Calculated properties

Fr2MoOCl5 (I4mm, no. 107), (100) slab, 14.5-Å-thick slab
functional: hybrid DFT (HSE06)
magnetic moment: 0.11 μ_B/atom

Bi6TeO12 (R-3), Ge substituting for Bi, 8.33% Ge
functional: DFT (r2SCAN)
total spin magnetic moment of the cell: 1 μB
maximum atom-resolved spin moment: 0.144 μB

CoCuSn4 (P4/mmm), (101) surface, 3.6 Å film
functional: DFT (r2SCAN)
average DOS within approximately ±0.2 eV of the Fermi level: 0.618 states/eV per atom
spin polarisation in the vicinity of the Fermi level: 7.71 %
maximum atom-resolved spin moment: 1.869 μB

LaYOs4 (F-43m, no. 216), neutral V(Y), 48-atom cell, μi = μi(pure element)
functional: r2SCAN+SOC
remark: doubtful: it includes the strain energy of another functional's geometry
ΔEf: 4.02 eV

CsPbBiCl6 (P312, no. 149)
functional: DFT (PBEsol)
formation energy: -1.35 eV atom⁻¹

ScSnTe (P4/nmm), (001) surface, 8.8 Å film
functional: DFT (r2SCAN)
mean NN distance: 3.010 Å
slab thickness between the outermost nuclei: 7.076 Å
shortest nearest-neighbor distance: 2.893 Å

CaMg2AsSb (P3m1, no. 156)
functional: hybrid DFT (HSE06)
calculated largest gap near EF: 1.565 eV
calculated gap between the highest occupied and lowest unoccupied levels: 1.565 eV

ScZn2Ga2 (I4/mmm), (100) surface, 7.8 Å film
functional: WC
remark: doubtful: it includes the strain energy of another functional's geometry
surface energy γ: 1.38 J/m2

Co3Cu2 (Cm), Pt substituting for Cu (next to 10 Co and 2 Cu), 1 in 12
functional: DFT (r2SCAN)
substitution energy: -0.65 eV

Ga5Al2Sb7 (I-4m2, no. 119), Te(Sb) (site 4 of 4), sublattice concentration 1/14
functional: PET-OMAD-S+D3(BJ) (machine-learned potential)
substitution energy: -0.09 eV

Sc7P3 (P63mc, no. 186), neutral V(P), periodic cell with 40 atoms
functional: WC
average DOS within approximately ±0.4 eV of the Fermi level: 1.090 states/eV per atom

Zr5Sb3Se (P63/mcm, no. 193), neutral V(Zr) (5-fold site), periodic cell with 36 atoms
functional: DFT (PBEsol)
average DOS within approximately ±0.4 eV of the Fermi level: 0.599 states/eV per atom

Sc3InS6 (R3, no. 146), Se(S) (site 2 of 2), sublattice concentration 1/24
functional: MACE-MPA-0 (machine-learned potential)
substitution energy: 0.34 eV

Zr4NiCu (P4/mcc, no. 124), (101) slab, 8.0-Å-thick slab
functional: EAM (force field)
surface energy γ: 1.90 J/m2

CaCr2HfO6 (R3, no. 146), neutral V(O) (4-fold site), periodic cell with 40 atoms
functional: PBEsol+DMFT
long-time d-shell moment in the paramagnet (maximum over sites): 3.716 μB
max. instantaneous d moment: 3.808 μB

YCo4Sn6 (I-42m, no. 121)
functional: PET-OMat-S (machine-learned potential)
formation energy: -0.25 eV atom⁻¹